DFT results

At the r2SCAN+rVV10 level, Pt(111) on rutile-type TiO2(100) (remark: this method failed a lab check: a work of adhesion's change between two substrates) shows a wetting angle θ of 134 °.
According to r2SCAN+rVV10, Pb(111) on rock salt-type TaN(001) has a wetting angle θ of 0 ° and an interfacial spacing d of 2.75 Å.
According to r2SCAN+rVV10, Ni(111) on rock salt-type TaN(001) has a wetting angle θ of 59 ° and an interfacial spacing d of 2.11 Å.
At the r2SCAN+rVV10 level, Ni(001) on LiAlO2(100) (remark: this method failed a lab check: a work of adhesion's change between two substrates) shows a wetting angle θ of 130 °.
According to r2SCAN+rVV10, Au(001) on LiAlO2(100) (γ-LiAlO2 structure) (remark: this method failed a lab check: a work of adhesion's change between two substrates) has a wetting angle θ of 127 °.
According to r2SCAN+rVV10, Ga(010) on rock salt-type TaN(001) has a wetting angle θ of 61 ° and an interfacial spacing d of 1.77 Å.
At the r2SCAN+rVV10 level, Al(111) on rock salt-type TaN(001) (remark: this method failed its lab check) shows a wetting angle θ of 16 °.